compound; symmetry; case; functional; remark; result
monoclinic Nb3B4; C2/m, monoclinic; substitutional In on the Nb site (7-fold site), on 1 of 15 sublattice sites; PBEsol+DMFT; -; "largest local d moment surviving at long times in the paramagnet 0.094 μ_B; largest instantaneous d-shell moment m_inst 1.688 μ_B"
hexagonal MnFeGe; P-62m, hexagonal; neutral Mn-site vacancy, supercell size: 27 atoms, reference: pure elements; AM05; doubtful: it includes the strain energy of another functional's geometry; ΔEf 1.4 eV
tetragonal MgYSn2; P4/mmm, tetragonal; substitutional Ca on the Mg site, on 1 of 8 sublattice sites; SevenNet-0 (machine-learned potential); -; substitution energy -0.8 eV
rhombohedral SrCa2MgAu4; R-3m, rhombohedral; -; DFT (r2SCAN); -; atomic volume 24 Å^3/atom
Ba2AuN; R-3m; (11-20) surface, 18.0 Å film; DFT (r2SCAN); -; theoretical smallest direct gap 0.737 eV
trigonal V10Ge7; P-31m, trigonal; -; hybrid DFT (HSE06); -; DOS near EF (about ±0.4 eV) 0.508 states/eV per atom
D03 Fe3Al; -; substitutional Cr on the Al site, on 1 of 8 sublattice sites; DFT (PBEsol); doubtful; "DOS near EF (about ±0.4 eV) 0.999 states/eV per atom; spin polarization around the Fermi energy -15.57 %; net magnetic moment of the simulation cell (spin only) 44.25 μ_B; largest single-site spin moment (m_max) 2.450 μ_B"
orthorhombic ordered CaNi2Al0.5Ga1.5; C222, orthorhombic; -; DFT (PBEsol); -; "DOS near EF (about ±0.4 eV) 0.584 states/eV per atom; ΔH_mix relative to CaNi2Ga2 (I4/mmm) and CaNi2Al2 (I4/mmm) 0.429 meV per atom"
monoclinic ordered BaTe0.5Se0.5S; Pm, monoclinic; -; r2SCAN+D3(BJ); -; theoretical band gap 0.7 eV
Ba2Pt6GaAs; R-3m; (11-20) surface, 6.7 Å film; DFT (r2SCAN); doubtful: the average over energy may be far from the value at the Fermi level itself, and can even change the other way; DOS near EF (about ±0.2 eV) 0.498 states/eV per atom
(11-20)-oriented rhombohedral SrIrCuZn surface; R3m, rhombohedral; t_film = 10.7 Å; optB88-vdW; -; theoretical band gap 0.0 eV
rhombohedral Ba3W2O9; R-3c, rhombohedral; substitutional Rh on the W site, on 1 of 4 sublattice sites; optPBE-vdW; -; "net magnetic moment of the simulation cell (spin only) 3 μ_B; largest single-site spin moment (m_max) 1.266 μ_B"
CaNd2Ni4Ga2; C2/m; -; MACE-MPA-0 (machine-learned potential); -; θD^el 261.9 K
(100)-oriented orthorhombic BaMg5Au2 surface; Immm, orthorhombic; t_film = 10.8 Å; MVS; -; workfunction 3.2 eV
(110)-oriented monoclinic VInF3 surface; C2/m, monoclinic; t_film = 11.1 Å; HSEsol; -; workfunction 3.9 eV
monoclinic AgPb2ClBr4; C2/m, monoclinic; substitutional Sn on the Pb site, on 1 of 6 sublattice sites; DFT (PBEsol); -; substitution energy 0.4 eV
Sc4IrCu2Zn; R-3m; neutral Zn vacancy, 32-atom cell, from the pure elements; r2SCAN+SOC; doubtful: it includes the strain energy of another functional's geometry; ΔEf 1.4 eV
(100)-oriented tetragonal LaScRhSi2 surface; I-4m2, tetragonal; t_film = 6.2 Å; vdW-DF; -; DOS near EF (about ±0.2 eV) 0.639 states/eV per atom
monoclinic CsGaSe2; C2/c, monoclinic; substitutional Bi on the Se site, on 1 of 16 sublattice sites; SevenNet-l3i5 (machine-learned potential); -; substitution energy 2.0 eV
tetragonal Au2SiTe4; I-42m, tetragonal; -; PET-OMat-S (machine-learned potential); -; "elastic stiffness constant C44 7.78 GPa; Poisson's ratio from the Hill-averaged bulk and shear moduli 0.397; vL (polycrystal) 2.223 km s⁻¹; polycrystalline transverse sound velocity 0.919 km s⁻¹; θD^el 98.71 K"
(001)-oriented orthorhombic ZrAuAl2 surface; Cmcm, orthorhombic; t_film = 13.4 Å; hybrid DFT (HSE06); -; theoretical band gap 0.0 eV
Zn2CdHg2Se2Te3; Cm; -; hybrid DFT (HSE06); -; "density 6.505 g/cm^3; average nearest-neighbour interatomic distance 2.611 Å; a-axis lattice constant 14.60 Å; unit-cell edge length b 4.411 Å; c-axis length 10.77 Å; conventional-cell β 119.3 deg"
chalcopyrite CuGaS2; I-42d; Sn substituting for Cu, 1 in 8; DFT (r2SCAN); -; "a-axis lattice constant 5.367 Å; c-axis length 10.71 Å; average distance from the dopant site to its 4 nearest neighbors 2.764 Å; volume change per atom 3.656 %"
tetragonal ordered Ta0.5Nb2.5Ir; P-4m2, tetragonal; neutral Nb-on-Ir antisite defect, 32-atom simulation cell; DFT (PBEsol); -; DOS near EF (about ±0.4 eV) 0.746 states/eV per atom